* SiO2(101) (α-cristobalite, 4.9 single silanols/nm²), band of the Si-O stretch of OH bonded to Si (mixed with the motion of the slab's own bonds; the lower in wavenumber of 2 such; one mode per cell) at the reacting site before the step Al-O-H* + Hf(NMe2)4 → Al-O-Hf(NMe2)3* + HNMe2 (earlier: AlMe3 monomer binds at O-H and loses Me as CH4, then H2O replaces the grafted group's Me with OH, releasing CH4 (twice)), 1.6 nm² cell: PBEsol avg. bond length (stretching bonds) 1.651 Å
* otherwise H-terminated Si(111), band of the Si-Cl stretch of Cl bonded to Si (2 modes per cell) at the reacting site after the step SiH2Cl2(g) → SiH2Cl* + Cl* (at two neighbouring top atoms (bare Si and bare Si)), 1.2 nm² cell: PBEsol (remark: the product may have lower forms) avg. bond length (stretching bonds) 2.079 Å